Calculations on Si(CH₃)(OH)₂–OSiH₃ + HF (aqueous Si–O cleavage, low-k organosilicate cluster model) (2 additional explicit H₂O, etchant at 1 mol L⁻¹, associative reaction path) with LC-ωPBE-D3(BJ)/SMD//B3LYP-D4 (remark: this method missed its lab check; in ωB97M-V/SMD it lies below a neighboring minimum, so is no barrier from that side) yield a free energy of the third transition state (Si-O bond breaking) with respect to the isolated reactants at 25 °C of 52.6 kJ/mol.
With ωB97M-V/SMD//B3LYP-D4, we obtain for Ga-As bond breaking by H₃PO₄(aq) in GaAs modeled as a Ga(OH)₂(H₂O)-AsH₂ cluster (6 added explicit waters, c(etchant) = 1 mol/L, via initial addition of the new group to the metal) (remark: this method missed its lab check; in ωB97M-V/SMD it lies below a neighboring minimum, so is no barrier from that side; the vibrations don't confirm a saddle; includes the metal's uptake of water; the metal may hold too few waters) a free energy of the third transition state (Ga-As bond breaking) with respect to the isolated reactants at 25 °C of -7.6 kJ/mol.
With ωB97M-V/C-PCM//B3LYP-D4, we obtain for the aqueous cleavage of the Ga-Sb bond of GaCl2(H2O)-SbH2 (a cluster model of GaSb) by HBr (3 further explicit waters, etchant at 1 mol/L, its parts already together, a path on which the metal first binds the new group) (remark: this method missed its lab check; in ωB97M-V/SMD it lies below a neighboring minimum, so is no barrier from that side; the vibrations don't confirm a saddle; includes the metal's uptake of water; the metal may hold too few waters) a free energy of the third transition state (Ga-Sb bond breaking) with respect to the isolated reactants at 25 °C of 30.9 kJ/mol.
With ωB97M-V/SMD//B3LYP-D4, we obtain for the aqueous cleavage of the Si-O bond of SiF-O at a corner of the prism Si6O9, on the edge between its two triangles, whose other corners bear H (a cluster model of SiO2) by acid hydrolysis with H3O⁺ (3 additional explicit H₂O, etchant at 1 mol L⁻¹, associative reaction path) (remark: this method missed its lab check; in ωB97M-V/SMD it lies below a neighboring minimum, so is no barrier from that side; probably too high, as the hydronium must stay beside the bond) a ΔG‡ for H transfer via TS3 measured from the separated reactants at 25 °C of 90.3 kJ/mol.
Calculations on the aqueous-phase reaction of HF and H₃O⁺ with the Si cluster model SiH(OH)₂-SiH₃ that breaks the Si–Si bond (explicit solvation by 3 extra waters, 1 molar etchant in preassociated form, associative channel) with DLPNO-CCSD(T)/CBS//B3LYP-D4 plus ωB97M-V/SMD solvation (remark: this method missed its lab check; in ωB97M-V/SMD it lies below a neighboring minimum, so is no barrier from that side) yield a Gibbs free energy of TS3 (3 H transfers) relative to the separated reactants at 25 °C of 79.8 kJ/mol.
Calculations on Ge-O bond breaking by H₃PO₄(aq) in GeO₂ modeled as a Ge(OH)₃-OGe(OH)₃ cluster (6 additional explicit H₂O, etchant at 1 mol L⁻¹, associative reaction path) with r2SCAN-D4/SMD//B3LYP-D4 (remark: this method missed its lab check; no saddle was found, so a constrained structure stands in for it) yield a free energy of the third transition state (Ge-O bond breaking) with respect to the isolated reactants at 25 °C of 27.4 kJ/mol.
Calculations on aqueous Ge–Ge hydrolysis of the germanium model cluster Ge(OH)₂F–GeH₃ (extra explicit H2O: 3, medium: pure water, mechanism: associative) with PBE0-D3(BJ)/SMD//B3LYP-D4 (remark: this method missed its lab check; in ωB97M-V/SMD it lies below a neighboring minimum, so is no barrier from that side) yield a ΔG‡ for H transfer via TS3 measured from the separated reactants at 25 °C of 148.2 kJ/mol.
Calculations on the aqueous cleavage of the Mo-O bond of MoO2(OH)-OMoO2OH (a cluster model of MoO3) by HF with H3O⁺ (3 further explicit waters, etchant at 1 mol/L, its parts already together, a path on which the metal first binds the new group) with PBE0-D3(BJ)/SMD//B3LYP-D4 (remark: this method missed its lab check; no saddle was found, so a constrained structure stands in for it; includes the metal's uptake of water; the metal may hold too few waters; forms with a further bridge, which can be much lower, were left out) yield a free energy of the third transition state (Mo-O bond breaking) with respect to the isolated reactants at 25 °C of 38.4 kJ/mol.
With PBE0-D3(BJ)/SMD//B3LYP-D4, we obtain for the aqueous Ge(OH)₃-OGe(OH)₃ + HF₂⁻ reaction (Ge–O cleavage, GeO₂ cluster model) (6 additional explicit H₂O, etchant at 1 mol L⁻¹, associative reaction path) (remark: this method missed its lab check; in ωB97M-V/SMD it lies below a neighboring minimum, so is no barrier from that side; the vibrations don't confirm a saddle) a free energy of the third transition state (Ge-O bond breaking) with respect to the isolated reactants at 25 °C of 11.4 kJ/mol.
Calculations on hydrolysis of the Si–O bond in the SiO₂ cluster model Si(OH)₂F-OSi(OH)₃ by H2O in aqueous solution (1 additional explicit water molecule(s), neat water, associative pathway) with ωB97M-V/SMD//B3LYP-D4 (remark: this method missed its lab check; in ωB97M-V/SMD it lies below a neighboring minimum, so is no barrier from that side) yield a free energy of the third transition state (Si-O bond breaking) with respect to the isolated reactants at 25 °C of 50.4 kJ/mol.
With LC-ωPBE-D3(BJ)/SMD//B3LYP-D4, we obtain for the cleavage of the Si–N bond in the silicon nitride model cluster Si(NHSiH₃)F₂-NHSiH₃ by aqueous OH⁻ in the presence of N(CH₃)₄⁺ (explicit solvation by 3 extra waters, 1 molar etchant in preassociated form, associative channel) (remark: this method missed its lab check; in ωB97M-V/SMD it lies below a neighboring minimum, so is no barrier from that side) a Gibbs energy of the third activated complex (breaking of the Si-N bond and transfer of H) minus that of the separated reactants at 25 °C of -8.9 kJ/mol.
Calculations on Ge-O bond breaking by HF(aq) in GeO₂ modeled as a Ge(OH)₃-OGe(OH)₃ cluster (2 additional explicit H₂O, etchant at 1 mol L⁻¹, associative reaction path) with LC-ωPBE-D3(BJ)/SMD//B3LYP-D4 (remark: this method missed its lab check; the vibrations don't confirm a saddle) yield a free energy of the third transition state (Ge-O bond breaking) with respect to the isolated reactants at 25 °C of 29.1 kJ/mol.
With PBE0-D3(BJ)/SMD//B3LYP-D4, we obtain for the aqueous cleavage of the Si-N bond of Si(CH2SiH3)(OH)2-NHSiH3 (a cluster model of SiCN) by water (helped by NH3) (3 further explicit waters, etchant at 1 mol/L, associative path) (remark: this method missed its lab check; in ωB97M-V/SMD it lies below a neighboring minimum, so is no barrier from that side) a free energy of the third transition state (Si-N bond breaking) with respect to the isolated reactants at 25 °C of 37.5 kJ/mol.
With PBE0-D3(BJ)/SMD//B3LYP-D4, we obtain for Si-N bond breaking by acid hydrolysis (H₃O⁺ in water, Si3N4 cluster model SiF₃-NHSiH₃) (4 additional explicit H₂O, etchant at 1 mol L⁻¹, associative reaction path) (remark: this method missed its lab check; no saddle was found, so a constrained structure stands in for it; probably too high, as the hydronium must stay beside the bond) a free energy of the third transition state (Si-N bond breaking) with respect to the isolated reactants at 25 °C of 8.9 kJ/mol.
With PBE0-D3(BJ)/SMD//B3LYP-D4, we obtain for the splitting of the silicon model compound Si(SiH₃)F₂-SiH₃ at the Si-Si bond by the HF₂⁻ anion in water (associative path, 1 extra explicit water, 1 M etchant) (remark: this method missed its lab check; in ωB97M-V/SMD it lies below a neighboring minimum, so is no barrier from that side; with so few waters the separated reactants lie too high, so the etchant seems too reactive) a free-energy change from the separated reactants to the third transition state at 25 °C (formation of the Si-F bond and transfer of 2 H) of 57.9 kJ/mol.
Calculations on the aqueous cleavage of the Si-Si bond of Si(OH)₃-SiH₂PH₂ (a cluster model of phosphorus-doped silicon) by HF₂⁻ (3 additional explicit H₂O, etchant at 1 mol L⁻¹, associative reaction path) with r2SCAN-D4/SMD//B3LYP-D4 (remark: this method missed its lab check; in ωB97M-V/SMD it lies below a neighboring minimum, so is no barrier from that side) yield a ΔG‡ for H transfer via TS3 measured from the separated reactants at 25 °C of 13.0 kJ/mol.
Calculations on Hf–N bond breaking by HF₂⁻(aq) in the Hf(OH)₃-NHHf(OH)₃ cluster model of an oxidized Hf nitride surface (3 added explicit waters, c(etchant) = 1 mol/L, via initial addition of the new group to the metal) with PBE0-D3(BJ)/SMD//B3LYP-D4 (remark: this method missed its lab check; no saddle was found, so a constrained structure stands in for it; includes the metal's uptake of water; the metal may hold too few waters; forms with a further bridge, which can be much lower, were left out) yield a free energy of the third transition state (Hf-N bond breaking) with respect to the isolated reactants at 25 °C of -150.0 kJ/mol.
With ωB97M-V/SMD//B3LYP-D4, we obtain for the reaction in which H₃PO₄ cleaves the Ge–N bond of GeF₃-NHGe(OH)₃, a model fragment of an oxidised germanium nitride surface, in an aqueous medium (3 additional explicit H₂O, etchant at 1 mol L⁻¹, associative reaction path) (remark: this method missed its lab check; in ωB97M-V/SMD it lies below a neighboring minimum, so is no barrier from that side) a Gibbs free energy of TS3 (Ge-O bond formation) relative to the separated reactants at 25 °C of -14.2 kJ/mol.
With PBE0-D3(BJ)/SMD//B3LYP-D4, we obtain for the breaking of the Si-N bond of the SiN_x model cluster Si(NH₂)₃-NH₂ by the H₃PO₄/H₃O⁺ pair in water (explicit solvation by 3 extra waters, 1 molar etchant in preassociated form, associative channel) (remark: this method missed its lab check) a Gibbs free energy of TS3 (Si-O bond formation) relative to the separated reactants at 25 °C of -83.1 kJ/mol and a ΔG for forming the fifth intermediate, an adduct, from the separate reactants at 25 °C of -188.6 kJ/mol.
Calculations on the aqueous cleavage of the Sn-O bond of Sn(OH)3-OSi(OH)3 (a cluster model of a silicate of Sn) by HF with H3O⁺ (3 further explicit waters, etchant at 1 mol/L, its parts already together, a path on which the metal first binds the new group) with ωB97M-V/C-PCM//B3LYP-D4 (remark: this method missed its lab check; includes the metal's uptake of water; the metal may hold too few waters; forms with a further bridge, which can be much lower, were left out) yield a free energy of the third transition state (Sn-O bond breaking) with respect to the isolated reactants at 25 °C of -46.8 kJ/mol.
Calculations on the aqueous-phase reaction of Si(OH)₂F-OH with H₃PO₄ and H₃O⁺ that breaks the Si–O bond (explicit solvation by 3 extra waters, 1 molar etchant in preassociated form, associative channel) with ωB97M-V/SMD//B3LYP-D4 (remark: this method missed its lab check) yield a free energy of the third transition state (Si-O bond breaking) with respect to the isolated reactants at 25 °C of 47.7 kJ/mol and a Gibbs energy ΔG of the post-reactive complex relative to the reactants at infinite separation (25 °C) of 23.2 kJ/mol.
With r2SCAN-D4/SMD//B3LYP-D4, we obtain for cleavage of Si–P in SiF₃–PH₂ by OH⁻ (aq.), phosphorus-doped Si cluster model (3 additional explicit H₂O, etchant at 1 mol L⁻¹, associative reaction path) (remark: this method missed its lab check; in ωB97M-V/SMD it lies below a neighboring minimum, so is no barrier from that side) a ΔG‡ for H transfer via TS3 measured from the separated reactants at 25 °C of -47.3 kJ/mol.
With PBE0-D3(BJ)/SMD//B3LYP-D4, we obtain for In-As bond breaking by HCl(aq) in InAs modeled as an In(OH)₂(H₂O)-AsH₂ cluster (1 M pre-complexed etchant, +3 explicit H2O, new metal-ligand bond forms first) (remark: this method missed its lab check; in ωB97M-V/SMD it lies below a neighboring minimum, so is no barrier from that side; includes the metal's uptake of water; the metal may hold too few waters) a free energy of the third transition state (In-As bond breaking) with respect to the isolated reactants at 25 °C of -10.0 kJ/mol.
With ωB97M-V/SMD//B3LYP-D4, we obtain for the aqueous cleavage of the Si-O bond of Si(OSi(OH)3)F2-OSi(OH)3 (a cluster model of SiO2) by water (helped by H3PO4) (3 further explicit waters, etchant at 1 mol/L, associative path) (remark: this method missed its lab check; in ωB97M-V/SMD it lies below a neighboring minimum, so is no barrier from that side) a ΔG‡ for H transfer via TS3 measured from the separated reactants at 25 °C of 36.6 kJ/mol.
Calculations on Si-C bond oxidation of SiF₃-CH₂SiH₃ (cluster model for SiC or SiCO) by aqueous HO₂⁻ (3 more waters included explicitly, 1 mol dm⁻³ etchant, oxidation proceeds stepwise) with ωB97M-V/C-PCM//B3LYP-D4 (remark: this method missed its lab check; probably too high, as this functional overestimates saddles with a long O-O bond) yield a Gibbs energy of the third transition state relative to the separated reactants (C-O forms, Si-C breaks, O-O breaks and H transfer, 25 °C) of 74.5 kJ/mol.
With LC-ωPBE-D3(BJ)/SMD//B3LYP-D4, we obtain for Si–Ge bond cleavage in SiH₂F-GeH₃ (a cluster model of SiGe) by F⁻ in aqueous solution (3 additional explicit H₂O, etchant at 1 mol L⁻¹, associative reaction path) (remark: this method missed its lab check; no saddle was found, so a constrained structure stands in for it) a Gibbs free energy of TS3 (Si-O bond formation) relative to the separated reactants at 25 °C of 58.2 kJ/mol.
Calculations on the wet-etch step in which HF₂⁻ breaks the Ge-Ge bond of Ge(OH)-Ge at a corner of a ten-atom germanium cluster terminated by H (cluster model of the (111) Ge face), in aqueous solution (3 additional explicit H₂O, etchant at 1 mol L⁻¹, associative reaction path) with ωB97M-V/C-PCM//B3LYP-D4 (remark: this method missed its lab check; in ωB97M-V/SMD it lies below a neighboring minimum, so is no barrier from that side) yield a Gibbs free energy of TS3 (2 H transfers) relative to the separated reactants at 25 °C of 130.7 kJ/mol and a ΔG(isolated reactants → H-transfer TS4) at 25 °C of 142.3 kJ/mol.